Computed values

formula; symmetry; method; bulk modulus B_0 [GPa]
ordered Cd₀.₆₂₅Hg₀.₁₂₅Zn₀.₂₅S; P3m1; Stillinger-Weber (force field); 72
SbPO₂F₆; P-1; SevenNet-l3i5+D3(BJ) (machine-learned potential); 12
CuAgGa₂Se₂Te₂; P1; PET-OMat-S (machine-learned potential); 48
Ag₅Cu₃; P4/mmm; EAM (force field); 118
Hg2SbI2; P-1; HSE06+D3(BJ); 17
LuNa₂GaS₄; I-4; PET-OMat-S (machine-learned potential); 30
AgAu2Cu5; Cmmm; EAM (force field); 120
NbIrRhPt; Pmmm; DFT (PBEsol); 305